First-principles data

MgZn2Cl6 (P-31m)
functional: a search for hops corrected in HSE06 (with a learned potential, which alone relaxed some or all structures)
migration barrier for Mg by vacancies along the easiest path, by HSE06: 0.96 eV

Mg38TeSe31S6 (P-6), ion: Mg, by: vacancy, directions: 1
functional: a search for hops corrected in HSE06 (with a learned potential, which alone relaxed some or all structures)
migration barrier for Mg by vacancies along the easiest path, by HSE06: 0.17 eV

MgSc$_2$Se$_4$ (magnesium scandium selenide) (P6$_1$22, hexagonal), ion: Mg, by: vacancy, directions: 1
functional: a search for hops corrected in HSE06 (with a learned potential, which alone relaxed some or all structures)
migration barrier for Mg by vacancies along the easiest path, by HSE06: 0.38 eV